Simulation summary

rVV10 gives 1T-MnSe2 (P-3m1, trigonal) a density of states within about 0.2 eV of the Fermi level of 0.534 states/eV per atom, a mean Fermi velocity of 2.653 10⁵ m/s, a spin polarisation near the Fermi level of -21.55 % and a largest spin moment on one atom of 2.963 μB. In experiments on MnSe2 (pyrite, Pa-3), the ordered moment is 5 μB (for Mn).
optB88-vdW predicts that cubic AuCu3N (Pm-3m, cubic) has a density of states within about 0.2 eV of the Fermi level of 0.464 states/eV per atom, a shear modulus (Hill average) of 43.11 GPa, a Young's modulus (Hill average) of 118.1 GPa, an elastic constant C11 of 217.6 GPa, an elastic constant C12 of 118.6 GPa and an elastic constant C44 of 39.29 GPa.
optB88-vdW predicts that Ge3C (R3m) (-1.5% uniaxial strain along [11-20]) has a density of states within about 0.2 eV of the Fermi level of 0.140 states/eV per atom.
r2SCAN+rVV10 gives hexagonal PtTiGe (P63mc, hexagonal) a density of states within about 0.2 eV of the Fermi level of 0.308 states/eV per atom.
DFT (LDA) predicts that orthorhombic Cu2GeSe3 (+1% biaxial strain in the (010) plane, other dimensions held) has a density of states within about 0.2 eV of the Fermi level of 0.168 states/eV per atom.
DFT (LDA) predicts that orthorhombic ZnZrSb2 (Amm2, orthorhombic) has a density of states within about 0.2 eV of the Fermi level of 0.600 states/eV per atom.
r2SCAN-L gives tetragonal GaHf2Ti (P4/mmm, tetragonal) a density of states within about 0.2 eV of the Fermi level of 0.890 states/eV per atom.
WC predicts that NbFe5 (F-43m) (at 6 GPa) has a density of states within about 0.2 eV of the Fermi level of 1.141 states/eV per atom, a spin polarisation near the Fermi level of -45.70 % and a largest spin moment on one atom of 2.731 μB.